Calculated properties

| crystal | system | method | remark | initial-state Ga 1s binding-energy shift (relative to its element's mean in the defect-free film) [eV] | initial-state Ga 1s binding-energy shift (relative to the same atom without the defect) [eV] |
|---|---|---|---|---|---|
| amorphous InGaZnO4 | Ga atom (bonded to 5 O; 2.67 Å from the defect) at interstitial H (charge -1; as a hydroxyl; nearest metals Zn at 2.3 Å, Ga at 2.3 Å, In at 2.6 Å, Ga at 2.7 Å and Ga at 3.2 Å) | r²SCAN | not checked against measurements; a learned potential made the glass; it may ionize in a larger cell; metals trap two of the electrons, and in HSE06 such forms are almost never as stable as charge +1; includes a lasting rearrangement of the glass; without the cell's charged background, about 0.2 eV higher per unit of positive charge; with the core hole its sign may differ | -0.06 | 0.03 |